{"compound": "ordered CaSi0.5Ge0.5O3", "space_group": "Fm-3m, #225", "method": "r2SCAN+D3(BJ)", "remark": "doubtful: the cell and its end members may not have kept one structure", "enthalpy of mixing ΔH_mix from the Pm-3m end members CaSiO3 and CaGeO3 [meV atom⁻¹]": 1.313}